## gallium(III) nitride (GaN), Ga-site Ca (Ca_{Ga}), charge 0, spin 1/2, about Cs symmetry, nucleus: N with 3 Ga at 1.96 to 1.98 Å and 1 Ca at 2.26 Å, with the most spin
r2SCAN on HSE06 geometries results
remark: in a test radical the isotropic part was over 25% off the all-electron value
a_iso(¹⁴N): 41.9 MHz
nitrogen-14 anisotropic hyperfine parameter (A∥ − a)/2: 29.9 MHz

## bare Ru(0001) surface, ordered monolayer of the sulfonic acid C10H5F17O3S (R-SO3H → RSO3* + ½ H2, R = 1H,1H,2H,2H-perfluorodecyl), 3.17 molecules per nm², 2 per cell
rev-vdW-DF2 results
remark: this kind of calculation missed its lab check
monolayer thickness (top atom of the uncoated surface to top atom of the molecules, excluding H): 14.4 Å

## the reaction Rh(C2H4)2(Cp)* → Rh(cyclo[CCHCHCHCH])(C2H4)2* + H* on Rh(211) precovered with 11.2 H per nm², 1.78 nm² cell
harmonic transition-state theory on r2SCAN+rVV10//rev-vdW-DF2 results
remark: the same calculation in rev-vdW-DF2 missed its lab check on clean surfaces' barriers; the slab's lower magnetic state isn't used; may be too fast, as any rise to the separated fragments isn't counted
decadic logarithm of the reactive sticking coefficient at 300 °C in the absence of blocking by the layer: 0.0

## α-cristobalite SiO2(101) slab with 4.9 single Si–OH groups per square nanometer of surface, reaction Al-O-H* + AlMe3 → Al-O-AlMe2* + CH4 (next cycle's ligand exchange; following O-H* + AlMe3 → O-AlMe2* + CH4 and then O-AlMe2* + H2O → O-AlMe(OH)* + CH4 and then O-AlMe(OH)* + H2O → O-Al(OH)2* + CH4; the grafted Al is bonded to one O and one OH of the surface), 1.63 nm² cell
r2SCAN+rVV10 results
remark: this method missed its lab check on barriers; a barrierless path may exist; the reference surface relaxed to a lower form; the starting fragment isn't quite the equation's
barrier height ΔE‡ referenced to the adsorbed reactant state: 0.39 eV
energy of the transition state with respect to the infinitely separated reactants: -1.24 eV
Ea,rev (from adsorbed products): 0.54 eV

## Ti2N [P42/mnm], Rh migration by the vacancy mechanism, on Ti's site, paired with a vacancy of Ti
DFT-r2SCAN results
μ(Rh) at the transition state: 0 Bohr magnetons
defect relaxation volume in the saddle-point configuration: -3.5 Å^3
nearest rhodium-nitrogen distance at the transition state: 2.06 Å

## amorphous HfO2 with 6.7×10¹⁴ F atoms/cm², ligand transfer F* + Sn(acac)2 → acac* + SnF(acac), which hands acac to a top Hf atom (originally bonded to 5 F and 1 O), 1.19 nm² cell
r2SCAN+rVV10 results
remark: not checked against measurements; one patch of a glass that a learned potential made; the surface is metastable, as it has a lower form
adsorption energy before reaction (negative if bound): -1.65 eV
energy change of reaction, separated reactants to products after desorption: -0.67 eV
reaction energy with products still adsorbed, relative to the separated reactants: -1.39 eV
reaction energy of the product desorption step: 0.73 eV

## initially bare Mo(100), then modified (added N: 15.2 per nm²), recoil ejection of N from the surface, kick along the outward normal to the N atom, which has 3 N-Mo bonds to the surface and is outermost, 0.79 nm² cell at 0 K, one trajectory after a recoil of 8.299 eV
r2SCAN molecular dynamics results
potential energy gained by the system at time 5.23 fs: 1.86 eV
potential energy gained by the system at time 11.76 fs: 5.06 eV
potential energy gained by the system at time 21.47 fs: 6.75 eV
potential energy gained by the system at time 32.94 fs: 7.34 eV
potential energy gained by the system at time 52.46 fs: 7.64 eV

## aqueous oxidation of the Si-C bond in Si(OH)F2-CH2SiH3, a cluster model of SiC or SiCO, by H2O2 with F⁻, 3 further explicit waters, etchant at 1 mol/L, its parts already together, multistep oxidation
LC-ωPBE-D3(BJ)/SMD//B3LYP-D4 results
remark: this method missed its lab check; the change with temperature is unreliable
log10 of the Eyring rate constant per bond (s⁻¹) at 80 °C and 1 M preassociated etchant: -10.5

## initially unpassivated copper (100) surface with sulfur adsorbed to an areal density of 15.8 atoms/nm², 1.01 nm² cell
r2SCAN+rVV10 results
remark: a rebuilt layer, which a real surface needn't reach; from a provisional projection
initial mean ICOHP of intact Cu–Cu backbonds, surface Cu later bonded to 2 added S: -0.83 eV
ICOHP_avg,after of retained Cu–Cu back bonds for surface Cu coordinated by 2 added S: -0.77 eV

## bismuth oxyselenide (Bi2O2Se) [I4/mmm], (001) surface, anti-ThCr2Si2-type structure, 18.4 Å slab, relaxed in the 1×1 cell, a cut that shares one atomic plane's atoms between the two sides, with O outermost on both sides, for the outermost O atom
DFT-r2SCAN results
remark: the clean faces are a reconstruction, which may need heat to form; may depend on the slab's thickness
outward displacement from the ideal bulk position: -0.47 Å
in-plane displacement from the bulk position: 0.83 Å
partial charge from Bader analysis: -1.18 e
minimum O-Bi distance: 2.191 Å

## h-boron nitride [P6_3/mmc], B antisite on the N site (B_{N}), at the measured lattice, charge +1, spin 1/2, about C1 symmetry, nucleus: N with 3 B at 1.44 to 1.47 Å, 2.81 Å from the atom with the most spin
DFT-HSE06 results
remark: the state is in doubt
¹⁴N A-tensor eigenvalue of smallest magnitude: 6.29 MHz
nitrogen-14 hyperfine interaction tensor eigenvalue with the middle absolute value: 6.81 MHz
¹⁴N HFC tensor principal value of greatest magnitude: 14.0 MHz
core contribution to A_iso(¹⁴N): -1.85 MHz

## a shorted capacitor of tetragonal (P4mm) PbZr0.5Ti0.5O3 (001) between Ir(001) electrodes, 17 cation planes thick, ending in (Zr,Ti)O2, ordered alloy, fcc Ir strained to fit the film, abrupt single-domain model, at the interface that the polarization points away from
r2SCAN+rVV10 results
remark: not checked against measurements
number of contacts from film O to electrode Ir, normalized by interface area: 12.6 per nm²
closest O(film)···Ir(electrode) contact: 2.04 Å
avg. contact length, film O to electrode Ir: 2.04 Å
number of contacts from film Zr to electrode Ir, normalized by interface area: 12.6 per nm²
closest Zr(film)···Ir(electrode) contact: 2.98 Å
avg. contact length, film Zr to electrode Ir: 2.98 Å

## antipolar orthorhombic Pbca Hf0.5Zr0.5O2 with an erbium cation fraction of 6.25% and a compensating oxygen-vacancy concentration of 1.56% of O sites, clamped to the polar phase's (001) plane at 0% biaxial strain, in its own lowest orientation, one quasi-random Hf15Zr15Er2O63 cell
r2SCAN+rVV10 results
O effective coordination number: 3.4
d_mean(O), bond length: 2.145 Å

## H-terminated Ge(100)-(2×1) (one H on each dimer atom) after adsorption of 12.5 O per nm², reaction O(g) → O(surface), 1.28 nm² cell
rev-vdW-DF2//r2SCAN+rVV10 results
remark: r2SCAN+rVV10 missed its lab check on metals; a rebuilt layer, which a real surface needn't reach
average reaction energy from zero to this coverage: -5.72 eV

## a single Mn adatom at a close-packed step of Au(100)
transition-state theory on RPBE with r2SCAN+rVV10's prefactor results
remark: the same calculation in r2SCAN+rVV10 missed its lab check on barriers; the prefactor is assumed, and may be tenfold off
step-down rate per path via exchange with a step-edge atom at 25 °C: 5.6e+10 s⁻¹
step-down rate per path via exchange with a step-edge atom at 100 °C: 1.3e+11 s⁻¹

## AlH2_ads + CuCl_ads → AlH2Cl_ads + Cu_ads on mixed Al/Cu-terminated θ-CuAl2(101)
rev-vdW-DF2 results
length of the breaking Cu-Cl bond in the transition state: 2.52 Å
forming Al-Cl bond distance at the TS: 2.94 Å
magnitude of the imaginary frequency at the transition state in the rigid-slab approximation: 73 cm^-1
q_ads(TS), net Bader charge: -1.12 e
zero-point energy contribution to the forward activation barrier: 0.00 eV

## theta-aluminum oxide, Hf–F defect pair (Hf_{Al}–F_{O}), charge -1, spin 1/2, on the O site with 3 Al at a mean 1.83 Å and the Al site with 6 O at a mean 1.93 Å, about C1 symmetry, nucleus: O with 3 Al at 1.74 to 1.87 Å, 3.46 Å from the atom with the most spin
DFT-HSE06 results
atomic p spin population ρp (PAW sphere): 0.010 electrons

## amorphous In-Zn oxide (In:Zn = 2:1), O atom (bonded to 1 In and 3 Zn at 1.89 to 2.14 Å), defect-free, quenched sample 6
HSE06 on r2SCAN geometries results
remark: such values missed their lab check; a learned potential made the glass
¹⁷O quadrupole coupling constant (C_Q): 2.15 MHz

## NH* → H* + N* on Al/Ru-terminated RuAl(110)
harmonic transition-state theory on r2SCAN+rVV10//rev-vdW-DF2 results
remark: the same calculation in rev-vdW-DF2 missed its lab check on barriers; the slab's lower magnetic state isn't used
log₁₀ of the forward rate constant kf (s⁻¹) at 200 °C: 1.0
log₁₀ of the forward rate constant kf (s⁻¹) at 300 °C: 3.2
log₁₀ of the forward rate constant kf (s⁻¹) at 400 °C: 4.7
log10 of the reverse rate coefficient in s⁻¹ per surface site at 300 °C, for unit coverages of the reacting species: -0.1

## oxygen-vacancy–hydrogen complex near the interface of o-HfO2(100) grown on a-SiO2, 0.3 Å into the orthorhombic HfO2 from interface 1
DFT-r2SCAN results
remark: one site in one model; the passivant doesn't stay bonded at the defect; its depth differs with its charge; not checked against measurements
passivation reaction energy with H2 molecules as atom reservoir (exothermic if negative), Fermi level at midgap of orthorhombic HfO2: -0.28 eV

## indium zinc oxide (amorphous, 1 In per 2 Zn), O atom (neighbours Zn at 2.02 Å (which has 4 O), Zn at 2.02 Å (4 O), Zn at 2.05 Å (4 O), In at 2.15 Å (5 O); 1.66 Å from the defect) at an O vacancy (charge +2; the missing O was bonded to 1 In and 3 Zn; nearest metals Zn at 1.8 Å, In at 2.5 Å, Zn at 2.5 Å, Zn at 2.6 Å and In at 3.3 Å)
r2SCAN with a full core hole results
remark: such values missed their lab check; a learned potential made the glass; includes a lasting rearrangement of the glass
oxygen K-edge absorption threshold shift ΔE relative to the same atom in the absence of the defect: -0.25 eV
O K-edge XAS spectral centroid relative to that of the same atom in the absence of the defect: -0.20 eV

## SiH3SiHSiH3 adsorbed on Co/Si-terminated CoSi(100) precovered with 2.6 acac per nm², 1.56 nm² cell, acac: acetylacetonate
optB88-vdW//rev-vdW-DF2 results
remark: the same calculation in rev-vdW-DF2 missed its lab check on clean surfaces
formation energy relative to SiH4(g) and H2(g): -1.02 eV

## the transition state of the gas-phase ligand exchange Ti(CH3)2I2 + Al(CH3)3 → Ti(CH3)3I + Al(CH3)2I, singlet path
ωB97X-D3(BJ) results
interatomic distance R(Al-I) of the incipient bond: 2.68 Å
Mayer bond order of the developing aluminum–iodine bond: 0.66

## aqueous cleavage of the Si-Sb bond of Si(OH)3-SbH2 (a cluster model of antimony-doped silicon) by F⁻, 3 further explicit waters, etchant at 1 mol/L, associative path
DLPNO-CCSD(T)/CBS//B3LYP-D4 plus ωB97M-V/SMD solvation results
remark: this method missed its lab check
Gibbs free energy barrier at 25 °C (largest rise from the reactants or any preceding minimum): 43.3 kJ/mol
decadic logarithm of the Eyring–Polanyi rate per bond in s⁻¹ at 25 °C with etchant at 1 mol dm⁻³: 5.2